With r2SCAN, we obtain for Al at the W position (AlW) in tungsten semicarbide (P-31m, trigonal) (remark: not checked against measurements) an Al impurity formation energy, referenced to bulk Al and bulk W of 0.09 eV. With PBEsol, we obtain for B on Al's site in RuAl (Pm-3m) (remark: not checked against measurements) a formation energy relative to the most stable B site in the extreme Ru-rich limit, where a native defect has zero formation energy of 0.00 eV, a formation energy relative to the most stable B site in the extreme Al-rich limit, where a native defect has zero formation energy of 0.54 eV and a relative formation energy of B (most stable site = 0) at chemical potentials midway between the two limits of 0.00 eV. Calculations on an O atom (bonded to 2 In and 2 Zn; 3.80 Å from the defect) at an O vacancy holding two H (charge +2; as one H on metal and a hydroxyl; the missing O was bonded to 2 In, 1 Ga and 1 Zn; nearest metals Ga at 1.9 Å, Zn at 2.1 Å, In at 2.3 Å, In at 2.5 Å and Zn at 3.3 Å) in amorphous InGaZnO4 (cooled at 3 K/ps) with LAK on r²SCAN geometries (remark: such values missed their lab check; a learned potential made the glass) yield a C_Q(¹⁷O) of -2.79 MHz. Calculations on a C DB with three Si nearest neighbours near the interface of SiO2/4H-SiC, polar faces (0.8 Å into the 4H-SiC from interface 2, the C face, (000-1), of 4H-SiC against SiO2, total charge 0, reaction: C• + HF → C-F + H) with HSE06 (remark: one path at one site in one model; not checked against measurements) yield an E_IS − E(DB⁰) − E(HF, gas) of 0.27 eV, an E_TS relative to neutral DB + HF(g) of 3.13 eV, an energy change from the isolated neutral dangling bond and gaseous HF to the final state of 2.21 eV and a reaction energy ΔE_r with non-interacting reactants and non-interacting products of 2.13 eV. With LAK ΔSCF on r²SCAN geometries, we obtain for an O atom (neighbours Ga at 1.89 Å (which has 4 O), In at 2.07 Å (4 O), In at 2.30 Å (6 O); 2.07 Å from the defect) at an O vacancy (charge +2; the missing O was bonded to 4 In; nearest metals In at 2.1 Å, In at 2.2 Å, In at 2.6 Å, In at 2.9 Å and In at 3.5 Å) in amorphous 2:1:1 indium-gallium-zinc oxide (remark: not checked against measurements; a learned potential made the glass; without the cell's charged background, about 0.2 eV higher per unit of positive charge) a ΔBE(O 1s) relative to the O mean in the defect-free film of 0.50 eV. With RPBE on rescaled r²SCAN geometries, we obtain for a free-standing 0.7 nm thick (10-10) film of Ru (P63/mmc) (6 atomic layers, both faces Ru-terminated and cut 0.78 Å above the next layer, 300 K, current along [1-210]) (remark: not checked against measurements; functionals differ widely on its moments) a ballistic conductance per width G/W at -0.2 eV relative to the Fermi level of 14.3 G₀/nm, a ballistic conductance per width G/W at -0.1 eV relative to the Fermi level of 15.5 G₀/nm, a ballistic conductance per width G/W at +0.1 eV relative to the Fermi level of 14.6 G₀/nm and a ballistic conductance per width G/W at +0.2 eV relative to the Fermi level of 14.0 G₀/nm. Calculations on interstitial La in organosilicate glass (SiCOH) with a CH3/Si ratio of 2/3 (mean of per-cell minimum-energy sites) with PBEsol on r²SCAN geometries (remark: not checked against measurements; the glass is a bond-switching model) yield a charge-state transition level (+/2+) referenced to the VBM of 1.22 eV and a charge-state transition level (0/+) referenced to the VBM of 4.68 eV. With rev-vdW-DF2, we obtain for surface-bound Al(CH3)2I on aluminum-terminated Al3Ti(110) (remark: an adsorbate has partly split; some starts fell apart, so it may be short-lived) a nearest surface Ti distance from adsorbate Al of 2.92 angstrom, a d_min(Al_ads-Al_surf) of 2.97 angstrom, a nearest surface Al distance from adsorbate I of 2.91 angstrom, a r(Al–C) within the adsorbate of 2.00 angstrom and a r(Al–I) within the adsorbate of 3.11 angstrom. Calculations on a Zn atom (bonded to 5 O at 1.98 to 2.17 Å) in amorphous 5:1:3 indium-gallium-zinc oxide (defect-free, melt-quenched sample 2) with HSE06 on r²SCAN geometries (remark: such values missed their lab check; a learned potential made the glass) yield an electric quadrupole interaction constant C_Q(⁶⁷Zn) of 19.2 MHz. With PBE0-D3(BJ)//ωB97X-D3(BJ), we obtain for the gas-phase dissociation SiMe2(SiMe3) → SiMe2 + SiMe3 (remark: not checked against measurements) a bond strength (BDE, 0 K) of 2.52 eV. With transition-state theory on HSE06-D3(BJ)//r²SCAN+rVV10, we obtain for the reaction OH* + aniline → NHPh* + H2O on OH-terminated amorphous TiO2 (4.1 OH nm⁻²) (cell footprint 1.46 nm², gas pressure set to 10 Pa) (remark: r2SCAN+rVV10 missed its lab check on sticking probabilities; one patch of a glass that a learned potential made) an Arrhenius activation energy for reaction from the adsorbed state (250 °C) of 0.95 eV, a log k (base 10, k in s⁻¹) for the surface reaction from the adsorbed state at 250 °C of 3.4, a log k_b (base 10, backward reaction, s⁻¹) at 250 °C of 7.5 and a log10 of the reaction probability per surface collision at 250 °C of -1.8. Calculations on the etch step (*O)3Si(NH2) + HF(g) + H2O(g) → (*O)3SiF + H2O(g) + NH3(g) (HF replacing NH2, with H2O as the proton's relay) on single-silanol-terminated (101) surface of α-cristobalite SiO2 with a hydroxyl density of 4.9 nm⁻² (1.63 nm² surface cell) with transition-state theory on r²SCAN+rVV10 (remark: this method missed its lab check on barriers; the products lie above the transition state) yield a decadic logarithm of the barrier-crossing rate constant in s⁻¹ from the adsorbed state at 25 °C of 3.3, a decadic logarithm of the barrier-crossing rate constant in s⁻¹ from the adsorbed state at 250 °C of 6.7 and a decadic logarithm of the barrier-crossing rate constant in s⁻¹ from the adsorbed state at 600 °C of 8.4. With RPBE//r²SCAN+rVV10, we obtain for the reaction BCl2* → BCl* + Cl* (decomposition of an adsorbed fragment; the group's Cl moves to a surface Ge atom that is two bonds from its site, and its B atom bonds to a surface Ge atom that is two bonds from its site) at the two atoms of one dimer (Ge-BCl2 and Ge-Cl) on otherwise clean germanium (001)-(2×1) surface (2.56 nm² surface cell) (remark: r2SCAN+rVV10 missed its lab check on barriers) an activation energy barrier (E_a) of 1.27 eV and a reverse activation barrier E_a(rev) of 0.46 eV. With HSE06, we obtain for Ni_i (intralayer) in free-standing monolayer 2H-MoS2 (remark: the same atoms are lower as another defect; a hybrid suits the metal reservoir poorly; not checked against measurements) an uncharged-defect formation energy (μ_Ni from bulk fcc Ni) of 6.96 eV. Calculations on the reaction Hf(C2H5)* + 3 F* → Hf vacancy + HfF3(C2H5)(g) at a top Hf atom (originally bonded to 6 F) on (100) HfF4 (1.52 nm² surface cell) with rev-vdW-DF2//r²SCAN+rVV10 (remark: not checked against measurements) yield an etch product desorption energy of 2.75 eV. Calculations on Mo_2 on Si(111):CH3, one CH3 per outermost Si atom (minimum-energy configuration found, non-reacted with the surface) with HSE06+D3(BJ)//r²SCAN+rVV10 (remark: the same calculation in r2SCAN+rVV10 missed its lab check; an atom lies within the surface; includes the cost of raising sunken adatoms to the surface; rests on an intact structure that is metastable against reacting with the surface) yield an average adatom–adatom binding energy per atom of the cluster, isolated-adatom reference (positive = attractive) of -0.51 eV and an energy to remove one atom from the cluster as an isolated adatom of -1.02 eV. Calculations on the reaction Rh(CH2CHCH2)2* → Rh(CH2CHCH2)* + CH2CHCH2* on Si-terminated MnP-type RhSi(011) (axes b < a < c) with RPBE//rev-vdW-DF2 yield a forward activation barrier from the adsorbed reactant of 0.38 eV. Calculations on a free-standing 0.63 nm diameter [2-1-10] nanowire of Os (P63/mmc) (6 atoms per repeat) with RPBE on rescaled r²SCAN geometries (remark: this method missed its lab check on elements' work functions) yield a work function of 4.66 eV. With LAK on r²SCAN geometries, we obtain for an O atom (bonded to 1 In and 3 Zn; 3.24 Å from the defect) at an O vacancy (charge 0; the missing O was bonded to 1 In and 3 Zn; nearest metals In at 1.7 Å, Zn at 1.7 Å, Zn at 1.7 Å, Zn at 2.6 Å and Zn at 3.3 Å) in amorphous In-Zn oxide (In:Zn = 1:1) (remark: such values missed their lab check; a learned potential made the glass) a C_Q(¹⁷O) of 1.51 MHz. With r²SCAN+rVV10//rev-vdW-DF2, we obtain for CH2* → CH* + H* on Al/Ni-terminated NiAl(110) (remark: not checked against measurements) a ΔE of reaction with adsorbates at infinite separation of -0.42 eV. With PBEsol + dilute-defect thermodynamics, we obtain for niobium disilicide (P6222, hexagonal) (Si excess of 0.2 at.%) (remark: the same calculation in r2SCAN missed its lab check on diffusion in compounds; a lower path may exist) an apparent activation energy for diffusion parallel to c by the Nb vacancy mechanism at 300 °C, formation and migration energies combined of 5.14 eV, an apparent c-axis diffusion activation energy at 300 °C, Si antisite–vacancy complex mechanism, formation plus migration of 4.23 eV and a Q_2V,eff (∥ c, 300 °C), E_f,2V + E_m,2V of 6.10 eV. With RPBE//rev-vdW-DF2, we obtain for cyclo-CH2CH2CH2CHCH/CoSi2(110) (Co/Si termination) (remark: the same calculation in rev-vdW-DF2 missed its lab check) an adsorption energy, with more negative values meaning stronger binding of -0.44 eV and a formation energy referenced to gas-phase CH4 and H2 of 4.93 eV. With PBEsol, we obtain for a Si interstitial (Si_i) in pentatungsten trisilicide (I4/mcm, tetragonal) (remark: the same calculation in r2SCAN missed its lab check on diffusion in compounds) a basal-plane migration energy of 1.36 eV, an activation enthalpy of diffusion perpendicular to c, ΔH_f + ΔH_m, at stoichiometry and 300 °C of 6.58 eV, a migration barrier along c of 0.07 eV and a defect formation energy plus migration barrier along the c axis, stoichiometric crystal at 300 °C of 5.29 eV. Calculations on interstitial H next to interstitial H in CuAu-I ordered InGaAs2 (P-4m2) (In and Ga in alternate (001) planes (the real alloy is mostly random), charge 0, atom: Ga with 4 As at 2.46 to 2.48 Å, 5.1 Å from the defect) with HSE06 ΔSCF on r²SCAN geometries (remark: such values missed their lab check, which had only other elements; one k-point can split like atoms by about 0.3 eV) yield a binding-energy shift of the Ga 2p photoemission peak from its position in the defect-free material of -0.04 eV. Calculations on zinc(II) oxide (P63mc, hexagonal) (wurtzite, (10-10)[-12-10] shear, all other stress components relaxed) with PBEsol yield a true (Cauchy) shear stress when sheared by 1.4% of 0.55 GPa, a true (Cauchy) shear stress when sheared by 3.5% of 1.38 GPa, a true (Cauchy) shear stress when sheared by 7% of 2.71 GPa, a true (Cauchy) shear stress when sheared by 10.5% of 3.96 GPa, a true (Cauchy) shear stress when sheared by 14% of 5.10 GPa and a true (Cauchy) shear stress when sheared by 17.5% of 6.01 GPa. Calculations on an MFM capacitor of tetragonal (P4mm) BaTiO3 (001) with its TiC(001) top and bottom electrodes shorted (17 cation planes thick, ending in TiO2, rock-salt TiC strained to fit the film, abrupt single-domain model) with r²SCAN+rVV10 (remark: not checked against measurements) yield a second in-plane principal strain ε_2 of the electrode lattice-matched to the film (tension positive) of -8.2 % and an algebraically larger principal strain of the electrode made commensurate with the film (compression negative) of -8.2 %. Calculations on one impact of a neutral 15 eV He atom on bare W(100) (incident along the normal, on a line that passes 1.18 Å from W at the top and 1.37 Å from W 1.5 Å below the top, slab at 0 K, depths below the host's highest atom, negative above it) with r²SCAN molecular dynamics (remark: one trajectory, not a mean) yield a potential energy gain after 264.1 fs of 9.68 eV. Calculations on an ordered monolayer of the phosphonic acid C10H6F17O3P (R-PO(OH)2 → RPO3H* + ½ H2, R = 1H,1H,2H,2H-perfluorodecyl) on bare Cu(111) (3.04 molecules per nm², 1 per cell) with optB88-vdW on rev-vdW-DF2 geometries (remark: this kind of calculation missed its lab check; such changes were mostly too negative; noisy by about 0.05 eV) yield a work function shift ΔΦ on coating of 0.22 eV. Calculations on the Si adatom on Si-terminated fluorite NiSi2(111) (most stable termination, unreconstructed) with r2SCAN (remark: not checked against measurements; which defect holds an off-stoichiometry is unsure; this ideal face wouldn't be stable in equilibrium) yield an effective formation energy E_f,eff at T = 300 °C, referenced to the stoichiometric bulk of -0.43 eV. With r²SCAN+rVV10, we obtain for polar orthorhombic (Pca21) ZrO2 with Y on 6.25% of the cation sites and compensating vacancies on 1.56% of the O sites, with the dopants filling adjacent cation planes in turn, normal to the polar phase's b axis (stress-free, Zr30Y2O63 cell, uniform polarization reversal with oxygen crossing the cation planes, through Pbcm) a V_TS per cation of 33.41 Å^3 and a theoretical band gap E_g (at the transition state) of 3.50 eV. With r2SCAN, we obtain for an O atom (bonded to 3 Ga; 2.81 Å from the defect) at interstitial H (charge -1; as H on metal; nearest metals Ga at 1.7 Å, Ga at 2.0 Å, Ga at 2.5 Å, Zn at 2.9 Å and Ga at 3.1 Å) in amorphous ternary oxide containing gallium and zinc in a mole ratio of 5 to 1 (remark: not checked against measurements; a learned potential made the glass; usually not the lowest form at this charge; without the cell's charged background, about 0.2 eV higher per unit of positive charge; with the core hole its sign may differ) an O 1s binding energy shift without final-state effects, relative to the O average in the defect-free film of 0.00 eV and an initial-state O 1s core-level shift (CLS) from the same atom's binding energy in the pristine structure of -0.10 eV. Calculations on the reaction OH* + H* → H2O(g) (recombinative desorption) at two neighbouring top atoms (Ga-OH and Ga-H) on otherwise H-covered GaN(0001) (H on three top atoms in four, 1.05 nm² cell) with rev-vdW-DF2//r²SCAN+rVV10 (remark: r2SCAN+rVV10 missed its lab check on barriers) yield an activation energy barrier (E_a) of 1.44 eV, a reverse barrier from the adsorbed products of 0.06 eV and an energetic span of the reaction path, desorption included (largest rise from any state to a later one) of 2.59 eV.